Relaxed structures from a DFT study of the reaction La-O + H2O → La-OH + H-O of one molecule with one La-O bond in amorphous La2O3

They can include metastable forms, forms that only their symmetry keeps from distorting, and reference structures, such as a clean host or a free molecule. Many lattices were held, and may come from another functional. Learned potentials proposed many of the starting structures, and made any amorphous part.

A cell of the film with the gas or its products, at a minimum along the reaction's path (2 H, 42 La and 64 O atoms), relaxed in r2SCAN+rVV10:
108
Lattice="12.0171 0.1609 -0.1088 0.163 12.4948 -0.0899 -0.1072 -0.0915 12.3697" pbc="T T T"
O 11.368 2.509 0
O 3.153 10.269 0.157
O 12.035 11.844 0.247
O 5.232 2.899 0.334
O 9.004 12.473 0.323
O 2.589 0.746 0.404
O 5.906 12.421 0.399
O 9.836 9.076 0.634
La 3.43 7.802 0.745
O 6.439 8.797 0.685
O 8.137 2.996 1.008
La 11.573 7.227 1.022
O 8.115 6.131 1.146
O 11.081 4.868 1.583
O 4.416 5.533 1.623
La 10.517 10.855 1.845
La 1.861 11.598 1.878
La 4.174 1.625 1.964
La 6.605 4.462 1.992
La 5.449 10.607 1.997
La 11.906 2.544 2.219
O 1.663 6.815 2.325
La 8.258 8.213 2.282
O 0.594 9.569 2.252
La 8.061 1.031 2.433
O 7.884 10.739 2.391
O 3.87 8.832 2.796
O 2.325 2.736 2.928
O 6.138 2.357 3.127
O 10.349 7.372 3.146
La 2.713 5.061 3.238
O 3.848 12.189 3.175
O 9.957 2.196 3.411
O 0.321 0.358 3.627
La 10.07 4.961 3.683
La 1.791 8.537 3.95
O 7.724 4.745 4.193
O 5.723 10.384 4.247
O 10.207 10.537 4.199
O 0.328 4.107 4.475
O 7.623 8.122 4.553
O 8.016 0.494 4.659
La 5.065 8.229 4.831
O 3.359 6.481 4.951
La 7.885 10.687 4.989
La 10.442 0.324 5.22
La 1.526 2.082 5.234
La 10.405 8.393 5.284
La 6.931 2.623 5.386
La 4.365 11.727 5.571
O 10.21 6.033 5.775
O 0.578 7.714 5.819
O 3.25 9.544 5.785
La 7.753 6.187 6.192
O 2.629 3.728 6.541
La 0.566 5.418 6.493
O 5.453 1.165 6.582
O 11.685 1.756 6.613
O 2.573 0.614 6.721
O 6.13 4.421 6.734
O 9.246 11.738 6.828
O 5.763 7.364 6.938
O 6.32 10.823 6.939
O 0.113 10.584 7.094
La 4.075 5.632 7.225
O 8.964 8.464 7.292
O 8.278 2.319 7.351
La 1.734 8.886 7.634
La 7.242 0.207 8.129
La 3.927 2.145 8.081
O 2.021 6.517 8.089
La 10.36 3.073 8.25
La 0.922 -0.042 8.364
O 8.507 5.402 8.358
La 6.444 9.117 8.431
La 10.238 10.375 8.36
O 11.526 5.14 8.45
La 6.962 3.819 8.948
O 4.499 4.253 9.103
La 9.832 7.046 9.149
O 4.076 8.43 9.235
O 11.863 8.499 9.181
O 11.798 1.813 9.539
H 3.556 9.243 9.532
O 2.407 10.464 9.506
O 5.898 1.625 9.561
O 2.718 0.985 9.748
O 11.667 11.513 9.772
O 8.734 11.687 9.824
H 4.201 7.795 10.052
O 5.956 10.754 10.104
La 0.949 6.053 10.158
O 8.004 8.444 10.159
O 8.906 2.588 10.311
La 4.007 11.742 10.954
La 10.301 0.555 11.132
O 6.787 4.642 11.187
O 10.675 6.159 11.216
O 4.555 6.881 11.21
La 0.837 9.84 11.186
La 1.344 2.134 11.322
O 1.977 4.307 11.296
La 4.29 4.551 11.421
La 6.886 6.951 11.6
La 6.845 1.673 11.678
La 7.706 10.523 11.655
O 1.268 7.618 11.925
La 9.559 4.205 12.103

A cell of the film after the reaction (2 H, 42 La and 64 O atoms), relaxed in r2SCAN+rVV10:
108
Lattice="12.0171 0.1609 -0.1088 0.163 12.4948 -0.0899 -0.1072 -0.0915 12.3697" pbc="T T T"
O 11.369 2.499 0.004
O 3.128 10.302 0.123
O 12.041 11.835 0.256
O 9.009 12.471 0.328
O 2.594 0.778 0.424
O 5.244 2.902 0.358
O 5.896 12.45 0.442
O 9.859 9.091 0.609
La 3.461 7.803 0.72
O 6.451 8.805 0.681
O 8.156 3.001 1.037
La 11.589 7.21 1.023
O 8.123 6.121 1.159
O 11.098 4.857 1.573
O 4.427 5.53 1.643
La 10.521 10.856 1.858
La 1.877 11.605 1.898
La 4.191 1.636 1.996
La 6.611 4.462 2.012
La 5.481 10.609 2.018
La 11.913 2.535 2.223
O 0.605 9.572 2.243
O 1.683 6.813 2.318
La 8.276 8.212 2.269
La 8.062 1.017 2.449
O 7.899 10.732 2.397
O 3.89 8.845 2.774
O 2.334 2.733 2.942
O 10.36 7.355 3.116
O 6.149 2.35 3.15
La 2.727 5.062 3.241
O 3.858 12.185 3.193
O 9.966 2.164 3.416
O 0.334 0.344 3.627
La 10.063 4.94 3.665
La 1.817 8.532 3.931
O 7.728 4.726 4.208
O 10.214 10.536 4.209
O 5.744 10.383 4.265
O 0.315 4.07 4.462
O 7.651 8.111 4.537
O 8.021 0.471 4.671
La 5.091 8.211 4.811
O 3.393 6.478 4.945
La 7.899 10.659 5.032
La 10.439 0.315 5.226
La 1.54 2.071 5.225
La 10.436 8.367 5.257
La 6.931 2.601 5.411
La 4.368 11.707 5.588
O 10.222 5.996 5.744
O 0.611 7.673 5.793
O 3.259 9.523 5.774
La 7.774 6.174 6.191
O 2.637 3.72 6.532
La 0.554 5.368 6.49
O 5.455 1.14 6.606
O 11.692 1.748 6.622
O 2.577 0.609 6.726
O 6.129 4.404 6.747
O 9.243 11.732 6.849
O 5.802 7.343 6.891
O 6.302 10.79 6.975
O 0.131 10.586 7.098
La 4.085 5.659 7.243
O 9.098 8.43 7.253
O 8.264 2.293 7.379
La 1.733 8.815 7.598
La 3.927 2.149 8.081
O 1.984 6.458 8.069
La 7.225 0.165 8.175
La 0.901 -0.01 8.335
La 10.339 3.072 8.26
O 8.522 5.374 8.361
La 10.26 10.359 8.358
O 11.508 5.128 8.459
La 6.235 9.099 8.499
La 6.956 3.805 8.95
O 3.951 8.443 9.008
O 4.496 4.253 9.106
La 9.815 7.049 9.147
O 11.885 8.49 9.201
H 3.166 9.798 9.44
O 11.787 1.817 9.541
O 2.46 10.52 9.479
O 5.885 1.618 9.595
O 2.708 0.995 9.762
H 4.026 7.864 9.806
O 11.726 11.499 9.782
O 8.774 11.673 9.842
O 7.941 8.442 10.125
O 5.955 10.831 10.129
La 0.936 6.054 10.155
O 8.907 2.574 10.331
La 4.052 11.853 11.04
La 10.317 0.543 11.135
O 6.801 4.615 11.196
O 10.673 6.162 11.22
O 4.586 6.852 11.242
La 1.334 2.154 11.323
O 1.972 4.32 11.31
La 0.812 9.83 11.253
La 4.292 4.544 11.428
La 6.882 6.934 11.599
La 7.727 10.512 11.646
La 6.873 1.698 11.697
O 1.278 7.623 11.93
La 9.562 4.206 12.106

A cell of the film after the reaction (2 H, 42 La and 64 O atoms), relaxed in r2SCAN+rVV10:
108
Lattice="12.0171 0.1609 -0.1088 0.163 12.4948 -0.0899 -0.1072 -0.0915 12.3697" pbc="T T T"
O 11.388 2.511 0.006
O 3.164 10.219 0.145
O 5.277 2.862 0.298
O 12.098 11.859 0.257
O 5.994 12.348 0.309
O 9.064 12.437 0.345
O 2.654 0.671 0.4
O 9.805 9.089 0.627
La 3.484 7.774 0.719
O 6.464 8.748 0.731
O 8.176 2.958 0.983
La 11.62 7.264 1.024
O 8.178 6.107 1.14
O 11.109 4.852 1.61
O 4.445 5.463 1.654
La 1.974 11.452 1.812
La 4.166 1.646 1.941
La 10.56 10.851 1.85
La 6.645 4.449 1.966
La 5.504 10.596 1.994
O 0.576 9.447 2.097
La 11.891 2.598 2.204
O 1.693 6.787 2.295
La 8.28 8.187 2.284
La 8.076 1.022 2.42
O 7.885 10.737 2.414
O 3.859 8.853 2.803
O 2.272 2.693 2.941
O 6.163 2.363 3.092
O 3.963 12.199 3.063
La 2.726 5.053 3.22
O 10.394 7.412 3.163
O 9.951 2.224 3.44
O 0.179 0.334 3.612
La 10.093 5.013 3.705
La 1.811 8.557 3.931
H 0.877 12.101 4.011
O 7.748 4.777 4.188
O 10.222 10.603 4.203
O 5.702 10.347 4.264
O 0.342 4.16 4.52
O 7.658 8.129 4.582
O 1.736 11.019 4.571
O 7.973 0.508 4.665
La 5.088 8.182 4.861
O 3.362 6.435 4.955
La 7.862 10.676 4.969
La 10.292 0.444 5.306
La 1.512 2.167 5.306
La 10.436 8.461 5.292
La 6.907 2.632 5.357
H 1.196 10.887 5.39
La 4.214 11.65 5.485
O 10.254 6.099 5.794
O 0.612 7.779 5.842
O 3.495 9.393 6.036
La 7.8 6.184 6.208
O 5.442 1.166 6.546
La 0.619 5.505 6.493
O 11.684 1.799 6.634
O 2.625 3.737 6.573
O 2.561 0.653 6.744
O 6.183 4.425 6.733
O 9.263 11.723 6.826
O 6.388 10.825 6.944
O 5.795 7.332 7.035
O 0.167 10.614 7.06
La 4.117 5.588 7.223
O 8.364 2.292 7.264
O 8.959 8.487 7.309
La 1.79 8.928 7.686
La 7.259 0.225 8.053
La 3.961 2.098 8.092
O 2.154 6.599 8.16
La 10.397 3.115 8.271
O 8.597 5.345 8.347
La 0.934 -0.025 8.389
O 11.608 5.171 8.43
La 6.591 9.108 8.388
La 10.249 10.377 8.37
La 7.012 3.8 8.946
O 4.559 4.216 9.089
La 9.896 7.031 9.156
O 11.86 8.517 9.183
O 5.94 1.589 9.533
O 2.346 10.473 9.495
O 11.832 1.823 9.563
O 2.752 0.943 9.758
O 11.64 11.517 9.778
O 8.688 11.671 9.815
O 5.906 10.492 10.14
La 1.019 6.015 10.182
O 8.108 8.425 10.151
O 8.944 2.587 10.284
La 4.023 11.621 10.897
La 10.311 0.564 11.14
O 6.853 4.639 11.166
O 10.739 6.136 11.208
La 0.827 9.81 11.169
O 2.023 4.247 11.3
O 4.635 6.814 11.289
La 1.395 2.075 11.35
La 4.341 4.533 11.401
La 6.905 6.958 11.577
La 6.87 1.624 11.656
La 7.741 10.484 11.666
O 1.311 7.59 11.901
La 9.57 4.221 12.102

A cell of the film after the reaction (2 H, 42 La and 64 O atoms), relaxed in r2SCAN+rVV10:
108
Lattice="12.0171 0.1609 -0.1088 0.163 12.4948 -0.0899 -0.1072 -0.0915 12.3697" pbc="T T T"
O 11.388 2.477 -0.015
O 3.168 10.265 0.143
O 5.273 2.864 0.298
O 12.091 11.85 0.268
O 5.947 12.375 0.323
O 9.074 12.407 0.34
O 2.632 0.717 0.368
O 9.859 9.126 0.582
O 6.533 8.754 0.746
La 3.445 7.774 0.764
O 8.184 2.931 0.974
La 11.646 7.182 1.029
O 8.203 6.086 1.128
O 11.146 4.831 1.568
O 4.472 5.481 1.699
La 4.214 1.618 1.947
La 10.61 10.851 1.882
La 1.933 11.546 1.89
La 6.667 4.428 1.958
La 5.522 10.6 1.984
La 11.971 2.487 2.2
La 8.351 8.163 2.279
O 0.65 9.545 2.278
La 8.115 1 2.433
O 1.715 6.784 2.354
O 7.946 10.737 2.39
O 3.894 8.873 2.772
O 2.371 2.695 2.913
O 6.186 2.327 3.092
O 10.45 7.348 3.137
O 3.926 12.175 3.158
La 2.759 5.028 3.285
O 10.019 2.149 3.392
O 0.368 0.314 3.618
La 10.169 4.92 3.673
La 1.853 8.512 4.007
O 7.797 4.703 4.15
O 10.263 10.518 4.217
O 5.796 10.363 4.252
O 0.399 4.074 4.455
O 7.729 8.11 4.505
O 8.05 0.473 4.673
La 5.147 8.178 4.724
O 3.4 6.493 4.973
La 7.953 10.651 4.979
La 10.489 0.333 5.211
La 1.587 2.061 5.241
La 10.508 8.363 5.29
La 6.945 2.63 5.352
La 4.421 11.691 5.581
O 10.312 6 5.759
O 3.339 9.509 5.787
O 0.668 7.704 5.873
La 7.865 6.119 6.144
O 5.488 1.165 6.548
O 2.68 3.72 6.533
La 0.666 5.395 6.51
O 11.732 1.757 6.596
O 2.618 0.581 6.729
O 6.182 4.407 6.74
O 5.959 7.33 6.734
O 9.341 11.727 6.826
O 6.366 10.821 7.011
O 0.188 10.53 7.145
O 8.347 2.339 7.279
La 4.184 5.757 7.306
O 9.025 8.418 7.258
La 1.924 8.868 7.733
La 7.341 0.253 8.022
La 3.964 2.164 8.052
O 2.033 6.47 8.126
La 10.417 3.067 8.229
O 8.569 5.353 8.348
La 6.526 8.964 8.328
La 10.28 10.316 8.343
La 1.109 12.415 8.284
O 11.585 5.102 8.459
O 4.332 7.972 8.756
La 7.012 3.794 8.942
O 4.567 4.258 9.116
La 9.898 7.001 9.141
O 11.914 8.483 9.223
O 5.93 1.538 9.526
O 11.82 1.788 9.545
O 2.324 10.575 9.537
O 2.742 1.028 9.744
H 4.212 7.665 9.683
O 11.584 11.493 9.792
O 8.53 11.6 9.835
O 8.104 8.358 10.126
La 0.983 6.034 10.176
O 8.931 2.539 10.272
O 5.7 10.085 10.448
H 5.165 9.345 10.794
La 3.911 11.77 10.976
La 10.304 0.557 11.135
O 6.846 4.629 11.18
O 10.721 6.122 11.221
La 0.824 9.822 11.184
La 1.364 2.147 11.308
O 2.023 4.307 11.332
O 4.619 6.87 11.327
La 4.336 4.549 11.427
La 6.872 1.604 11.645
La 6.93 6.927 11.591
La 7.881 10.396 11.751
O 1.293 7.601 11.949
La 9.59 4.183 12.096

A cell of the film with the gas or its products, at a minimum along the reaction's path (2 H, 42 La and 64 O atoms), relaxed in r2SCAN+rVV10:
108
Lattice="12.0258 0.2305 0.2286 0.2256 12.416 -0.3189 0.2432 -0.3298 12.134" pbc="T T T"
O 0.242 3.132 0.136
O 5.635 1.606 0.251
O 4.587 8.69 0.325
La 6.483 10.173 0.368
O 10.002 1.187 0.472
O 1.759 6.554 0.475
La 2.27 8.923 0.476
O 9.65 5.416 0.847
La 10.524 9.963 0.768
O 7.882 3.24 0.888
O 6.733 5.933 0.882
La 3.76 0.454 1.146
La 0.15 0.686 1.109
O 8.418 9.159 1.31
La 7.713 1.094 1.429
La 2.249 3.813 1.64
La 11.522 6.486 1.619
La 5.066 6.993 1.972
O 2.446 11.311 1.986
O 5.703 11.727 2.058
O 11.276 11.636 2.28
La 8.104 4.841 2.691
O 11.662 8.634 2.671
O 2.82 8.489 2.792
O 3.418 2.086 2.931
O 3.567 5.389 2.863
O 0.776 4.974 2.996
O 0.195 1.809 3.158
O 6.054 8.775 3.159
La 0.803 10.234 3.392
La 4.273 10.214 3.512
La 8.098 10.036 3.602
O 8.03 0.066 3.699
O 9.989 6.083 3.708
O 6.491 2.944 3.927
O 6.29 5.975 3.927
O 9.325 3.047 3.991
La 1.912 6.748 3.989
La 10.269 0.707 4.303
La 5.681 0.775 4.318
La 11.232 4.206 4.639
La 4.726 4.312 4.601
La 1.937 1.324 4.776
O 3.883 12.168 4.896
O 10.114 10.595 5.007
O 6.463 10.898 5.04
O 0.517 12.016 4.977
La 10.537 7.899 5.18
O 0.908 8.791 5.35
La 6.158 7.713 5.518
O 8.291 8.46 5.457
O 4.151 9.074 5.626
O 3.202 6.097 5.839
La 7.927 3.03 5.918
O 3.378 2.912 5.97
O 12.028 6.052 5.985
O 0.434 2.75 6.174
O 9.424 1.234 6.456
La 8.232 11.816 6.503
O 6.355 1.163 6.581
O 6.063 4.288 6.807
La 11.698 10.764 6.883
La 4.847 11.117 6.866
La 1.859 4.492 6.981
O 9.651 4.2 7.058
La 2.514 8.199 7.123
O 10.688 8.273 7.632
La 4.705 2.414 7.921
O 6.449 7.59 7.908
La 10.927 2.161 8.021
O 9.786 11.197 8.1
La 10.9 5.827 8.174
O 6.86 10.909 8.213
O 1.112 9.807 8.303
O 3.854 9.693 8.359
O 1.26 6.323 8.549
La 6.856 5.458 8.632
La 8.603 8.948 8.672
O 3.899 0.336 8.89
O 2.855 3.645 8.893
O 9.062 6.594 9.332
O 12.161 0.709 9.602
O 11.587 3.798 9.56
H 8.201 2.111 9.658
O 6.264 2.497 9.66
O 9.066 1.655 9.784
La 2.522 11.114 9.764
La 5.098 8.388 9.883
H 8.847 5.036 9.986
La 12.175 8.467 9.989
O 5.129 5.906 10.059
La 10.297 11.945 10.248
La 6.094 0.076 10.292
La 1.569 2.24 10.291
O 2.725 8.042 10.351
La 2.86 5.573 10.494
O 10.155 9.634 10.456
O 8.268 4.487 10.568
O 7.302 8.479 10.691
O 4.851 10.952 11.075
O 0.78 10.102 11.407
O 8.08 11.641 11.452
La 10.152 3.174 11.698
La 6.119 3.567 11.721
O 2.231 0.485 11.755
O 3.653 3.675 11.811
La 8.691 6.813 11.778
O 11.131 7.518 11.943

A cell of the film after the reaction (2 H, 42 La and 64 O atoms), relaxed in r2SCAN+rVV10:
108
Lattice="12.0258 0.2305 0.2286 0.2256 12.416 -0.3189 0.2432 -0.3298 12.134" pbc="T T T"
O 0.259 3.128 0.182
O 5.638 1.59 0.267
O 4.597 8.663 0.306
La 6.498 10.135 0.388
O 10.021 1.163 0.52
O 1.78 6.546 0.466
La 2.284 8.915 0.46
O 6.739 5.901 0.842
La 10.537 9.934 0.763
O 7.896 3.216 0.935
O 9.65 5.405 0.852
La 0.176 0.636 1.136
La 3.767 0.443 1.152
O 8.444 9.148 1.312
La 7.711 1.063 1.44
La 2.278 3.81 1.637
La 11.535 6.478 1.597
La 5.091 6.984 1.955
O 2.427 11.312 1.985
O 5.718 11.73 2.059
O 11.262 11.608 2.306
O 11.705 8.618 2.641
La 8.098 4.842 2.704
O 2.851 8.489 2.774
O 3.404 2.073 2.943
O 3.586 5.397 2.862
O 0.799 4.981 2.992
O 6.066 8.789 3.12
O 0.189 1.796 3.178
La 0.809 10.224 3.396
La 4.287 10.219 3.507
La 8.12 10.045 3.598
O 8.023 0.088 3.729
O 10.01 6.061 3.694
O 6.461 2.966 3.95
O 6.289 5.99 3.934
O 9.318 3.071 4.036
La 1.932 6.772 3.956
La 10.267 0.704 4.331
La 5.671 0.794 4.315
La 11.262 4.184 4.578
La 4.71 4.336 4.641
La 1.928 1.318 4.801
O 3.879 12.171 4.887
O 10.084 10.633 5.037
O 6.464 10.873 5.047
O 0.522 11.993 4.983
La 10.551 7.852 5.207
O 0.907 8.743 5.337
O 8.316 8.438 5.409
La 6.174 7.749 5.504
O 4.139 9.074 5.611
O 3.13 6.093 5.843
O 3.342 2.92 5.992
La 7.896 3.034 5.954
O 11.872 5.971 6.065
O 0.347 2.739 6.196
O 9.411 1.263 6.473
La 8.225 11.835 6.5
O 6.331 1.174 6.576
O 6.039 4.302 6.825
La 11.683 10.737 6.891
La 4.84 11.131 6.862
La 1.79 4.486 7.001
La 2.527 8.196 7.127
O 9.326 4.202 7.45
O 10.709 8.332 7.632
La 4.704 2.448 7.948
O 6.47 7.627 7.881
La 10.885 2.139 8.085
O 9.798 11.274 8.114
O 6.856 10.925 8.204
La 10.826 5.798 8.277
O 1.131 9.82 8.298
O 3.872 9.696 8.354
La 6.965 5.508 8.595
O 1.249 6.316 8.559
La 8.612 9.003 8.682
O 3.894 0.346 8.895
O 2.835 3.647 8.896
O 9.045 6.736 9.316
O 12.148 0.723 9.645
O 11.6 3.784 9.602
H 8.144 2.009 9.708
O 6.307 2.418 9.666
H 8.633 3.967 9.778
La 2.541 11.109 9.773
O 9.071 1.695 9.857
La 5.115 8.374 9.871
O 5.17 5.893 10.03
La 12.185 8.469 9.966
La 6.083 0.04 10.305
La 1.576 2.241 10.316
O 2.734 8.042 10.332
La 10.321 11.947 10.282
La 2.896 5.571 10.477
O 10.181 9.649 10.458
O 8.27 4.424 10.56
O 7.306 8.492 10.695
O 4.827 10.934 11.088
O 0.794 10.109 11.419
O 8.085 11.623 11.46
La 6.135 3.535 11.721
La 8.715 6.756 11.693
O 2.238 0.478 11.769
La 10.188 3.145 11.777
O 3.653 3.652 11.791
O 11.133 7.484 11.904

A cell of the film with the gas or its products, at a minimum along the reaction's path (2 H, 42 La and 64 O atoms), relaxed in r2SCAN+rVV10:
108
Lattice="12.0258 0.2305 0.2286 0.2256 12.416 -0.3189 0.2432 -0.3298 12.134" pbc="T T T"
O 5.555 1.615 0.214
O 4.493 8.767 0.378
La 6.461 10.217 0.371
O 9.969 1.103 0.461
O 1.702 6.481 0.535
La 2.159 8.884 0.524
O 9.602 5.46 0.701
O 7.819 3.28 0.751
O 6.699 5.947 0.817
La 10.523 10.02 0.792
La 0.097 0.772 1.128
La 3.699 0.418 1.15
O 8.41 9.193 1.339
La 7.687 1.15 1.391
La 2.128 3.825 1.637
H 10.12 4.383 1.573
La 11.462 6.521 1.688
La 5.017 7.03 1.948
O 2.447 11.232 1.989
O 10.557 3.597 2.061
O 5.648 11.732 2.073
O 11.323 11.639 2.3
La 7.973 4.877 2.644
O 11.742 8.686 2.58
H 9.932 3.184 2.789
O 3.555 5.367 2.801
O 2.828 8.448 2.815
O 3.344 2.117 2.883
O 0.749 5.012 3.065
O 0.199 1.746 3.235
O 6.044 8.745 3.199
O 8.248 12.414 3.318
La 0.804 10.227 3.431
La 4.266 10.196 3.522
La 8.072 9.977 3.639
O 9.882 6.124 3.727
O 6.48 2.941 3.862
O 6.251 5.96 3.863
O 9.261 2.911 4.015
La 1.903 6.744 4.018
La 10.252 0.631 4.331
La 5.71 0.739 4.325
La 4.693 4.281 4.55
La 11.197 4.211 4.683
La 1.935 1.329 4.792
O 3.888 12.156 4.895
O 10.128 10.539 5.02
O 0.516 12.017 5.034
O 6.443 10.924 5.052
La 10.481 7.862 5.342
O 0.846 8.761 5.396
La 6.099 7.635 5.579
O 8.215 8.475 5.608
O 4.139 9.06 5.656
O 3.202 6.076 5.832
O 3.407 2.906 5.978
La 7.921 3.011 5.953
O 11.971 6.026 6.038
O 0.462 2.755 6.133
O 9.406 1.156 6.471
La 8.213 11.762 6.527
O 6.372 1.168 6.615
O 6.09 4.363 6.752
La 11.71 10.819 6.912
La 4.798 11.131 6.892
O 9.694 4.132 6.974
La 1.819 4.484 6.988
La 2.49 8.164 7.144
O 10.504 8.035 7.762
La 4.74 2.477 7.897
La 10.984 2.005 8.029
O 6.327 7.554 7.962
O 9.748 11.058 8.105
O 6.814 10.895 8.232
La 10.781 5.655 8.279
O 1.018 9.651 8.278
O 3.762 9.716 8.37
O 1.199 6.278 8.584
La 8.472 8.907 8.676
La 6.73 5.393 8.753
O 3.952 0.445 8.921
O 2.908 3.688 8.859
O 0.338 0.201 9.163
O 11.691 3.697 9.484
O 8.87 6.173 9.566
O 6.242 3.083 9.656
La 2.317 11.047 9.745
O 9.511 1.588 9.838
La 4.997 8.402 9.944
La 12.042 8.385 9.97
La 1.753 2.126 10.215
O 4.994 5.959 10.199
La 6.061 0.08 10.289
La 10.266 11.88 10.256
O 2.621 8.041 10.405
La 2.732 5.563 10.494
O 9.968 9.452 10.481
O 7.207 8.464 10.708
O 4.968 10.976 11.073
O 0.627 10.113 11.316
O 8.034 11.668 11.438
La 10.218 3.038 11.535
O 2.184 0.348 11.753
O 3.478 3.535 11.758
La 5.88 3.58 11.823
La 8.726 6.944 11.793
O 0.553 2.656 12.045
O 11.163 7.541 12.008

A cell of the film with the gas or its products, at a minimum along the reaction's path (2 H, 42 La and 64 O atoms), relaxed in r2SCAN+rVV10:
108
Lattice="12.0258 0.2305 0.2286 0.2256 12.416 -0.3189 0.2432 -0.3298 12.134" pbc="T T T"
O 0.333 2.887 0.021
O 5.561 1.631 0.179
O 4.434 8.783 0.371
La 6.435 10.214 0.351
O 9.506 5.598 0.546
La 2.099 8.833 0.534
O 9.966 1.069 0.601
O 1.718 6.429 0.569
O 6.669 5.983 0.734
O 7.808 3.289 0.799
La 10.527 9.935 0.834
La 0.189 0.488 1.05
La 3.731 0.438 1.109
O 8.389 9.203 1.331
La 7.675 1.134 1.414
La 2.136 3.797 1.629
La 11.398 6.389 1.684
La 5.012 7.028 1.921
O 2.38 11.258 1.903
O 5.657 11.755 2.045
O 10.527 3.812 2.135
H 11.261 3.173 2.302
O 11.328 11.525 2.345
La 8.063 4.964 2.5
O 11.733 8.563 2.721
O 3.556 5.372 2.793
O 2.815 8.463 2.81
O 3.372 2.104 2.872
O 0.154 1.758 3.083
H 9.705 3.106 3.093
O 0.749 4.949 3.098
O 6.034 8.775 3.162
O 8.256 12.408 3.321
La 0.833 10.173 3.457
La 4.257 10.21 3.484
La 8.056 10.002 3.626
O 9.865 6.178 3.742
O 6.266 5.978 3.812
O 6.469 2.907 3.936
O 9.224 2.861 3.976
La 1.881 6.725 3.968
La 10.278 0.587 4.314
La 5.675 0.75 4.325
La 4.708 4.307 4.538
La 1.907 1.36 4.741
La 11.15 4.278 4.744
O 3.847 12.167 4.864
O 6.427 10.943 5.028
O 0.537 12.021 4.964
O 10.125 10.589 5.055
La 10.494 7.928 5.316
O 0.845 8.791 5.426
La 6.1 7.653 5.535
O 8.207 8.528 5.615
O 4.136 9.073 5.607
O 3.175 6.081 5.809
O 3.394 2.911 5.953
La 7.88 3.014 5.965
O 11.952 6.056 6.041
O 0.431 2.769 6.104
O 9.425 1.18 6.465
La 8.235 11.768 6.512
O 6.382 1.178 6.618
O 6.08 4.368 6.741
La 11.723 10.909 6.933
La 4.798 11.129 6.857
O 9.673 4.165 6.976
La 1.808 4.486 6.977
La 2.471 8.167 7.098
O 10.521 8.08 7.755
La 4.714 2.477 7.886
O 6.279 7.574 7.917
La 10.933 2.063 8.112
O 9.761 11.107 8.146
O 6.815 10.908 8.193
La 10.77 5.7 8.282
O 1.019 9.685 8.257
O 3.751 9.716 8.331
O 1.19 6.31 8.563
La 8.446 8.907 8.626
La 6.682 5.435 8.731
O 2.896 3.696 8.847
O 3.964 0.43 8.888
O 0.394 0.247 9.083
O 11.736 3.756 9.521
O 8.818 6.302 9.45
O 6.227 3.104 9.627
La 2.331 11.086 9.68
La 4.942 8.423 9.929
La 12.015 8.437 9.926
O 9.576 1.611 9.967
La 1.732 2.155 10.227
O 4.923 5.992 10.157
La 6.079 0.081 10.255
La 10.244 11.878 10.334
O 2.541 8.091 10.425
La 2.683 5.572 10.486
O 9.906 9.366 10.516
O 7.138 8.509 10.654
O 4.997 10.985 11.041
O 0.483 10.335 11.298
O 8.03 11.674 11.44
O 2.254 0.336 11.677
O 3.465 3.529 11.732
La 8.727 7.034 11.693
La 10.261 3.084 11.768
La 5.875 3.587 11.795
O 11.335 7.574 12.029

A cell of the film after the reaction (2 H, 42 La and 64 O atoms), relaxed in r2SCAN+rVV10:
108
Lattice="12.0258 0.2305 0.2286 0.2256 12.416 -0.3189 0.2432 -0.3298 12.134" pbc="T T T"
O 0.12 3.005 0.087
O 5.478 1.632 0.25
O 4.437 8.717 0.352
La 6.367 10.217 0.362
O 9.901 1.151 0.525
O 1.62 6.47 0.46
La 2.067 8.813 0.497
O 7.75 3.264 0.732
O 9.53 5.401 0.695
La 10.453 10.005 0.748
O 6.614 5.939 0.761
La 0.069 0.644 1.104
La 3.65 0.423 1.168
O 8.337 9.192 1.332
La 7.604 1.151 1.427
La 2.061 3.77 1.645
La 11.369 6.502 1.579
La 4.984 7.017 1.973
O 2.304 11.377 2.089
O 5.571 11.708 2.093
O 11.185 11.639 2.312
O 11.795 8.716 2.381
La 7.989 4.821 2.569
O 3.468 5.365 2.788
O 2.764 8.468 2.802
O 3.322 2.12 2.942
O 0.641 5.012 2.942
O 0.147 1.882 3.119
O 5.979 8.741 3.235
La 0.678 10.231 3.41
O 8.19 12.45 3.365
O 9.835 6.171 3.627
La 8.019 9.995 3.649
La 4.185 10.186 3.563
O 6.393 2.898 3.899
O 9.219 3.062 3.902
O 6.2 5.91 3.853
La 1.811 6.739 3.982
La 10.166 0.77 4.265
La 5.616 0.734 4.352
La 11.146 4.217 4.536
La 4.588 4.255 4.538
La 1.849 1.309 4.76
O 10.125 10.459 5.002
O 0.394 12.087 5.007
O 3.787 12.148 4.956
O 6.398 10.951 5.069
H 9.014 5.719 5.241
La 10.416 7.854 5.392
O 0.811 8.735 5.372
La 6.093 7.575 5.567
O 8.15 8.513 5.602
O 4.112 9.024 5.672
O 3.066 6.057 5.818
La 7.825 3.106 5.914
O 3.219 2.897 5.958
O 11.94 6.002 5.957
O 9.035 5.358 6.16
O 9.341 1.277 6.402
O 12.185 3.025 6.367
La 8.181 11.842 6.516
O 6.313 1.21 6.604
O 5.901 4.314 6.751
La 11.685 10.803 6.874
La 4.786 11.09 6.919
La 1.647 4.472 6.979
La 2.467 8.148 7.131
O 10.475 8.018 7.767
La 4.599 2.446 7.876
O 6.308 7.507 7.962
La 10.927 1.87 8.095
O 9.778 11.187 8.063
O 8.799 3.673 8.196
La 10.54 5.567 8.192
O 6.826 10.956 8.234
O 1.007 9.665 8.258
O 3.761 9.665 8.397
O 0.999 6.207 8.594
La 6.736 5.304 8.682
La 8.405 8.889 8.656
O 2.759 3.63 8.847
O 3.892 0.377 8.916
H 8.656 2.96 8.871
O 0.294 0.24 9.246
O 11.592 3.641 9.484
O 8.834 6.342 9.528
O 6.098 2.935 9.68
La 2.324 11.045 9.753
O 9.34 1.564 9.869
La 4.954 8.287 9.945
La 11.964 8.36 9.899
O 4.948 5.854 10.165
La 6.002 0.131 10.299
La 1.606 2.166 10.283
La 10.153 11.883 10.289
La 2.648 5.531 10.446
O 2.551 7.977 10.355
O 9.917 9.505 10.423
O 7.15 8.497 10.693
O 4.88 11.016 11.109
O 0.614 10.14 11.367
O 7.966 11.678 11.477
La 10.122 3.06 11.606
O 3.346 3.502 11.737
O 2.138 0.384 11.755
La 5.764 3.588 11.796
La 8.626 6.935 11.789
O 11.036 7.529 11.923
